Calculated properties

Crystal; Symmetry; Theory; Remark; r2SCAN adsorption energy of O relative to that of OH [eV]
diplatinum silicide; I4/mmm, No. 139; r2SCAN; +1.71 eV on another face; 1.08